Calculated properties

At the PBEsol+D3(BJ) level, AlBAs₂ [I2₁2₁2₁] shows a calculated band gap of 0.8 eV. At the PBE0@PBE level, CuPt-ordered Ga₂PAs shows a calculated smallest direct gap of 2.131 eV. Experiment gives GaP0.5As0.5 (alloy, F-43m) a smallest direct gap of 2.04 eV (polycrystal, 1e+17 carriers per cm³, 300 K, electroreflectance).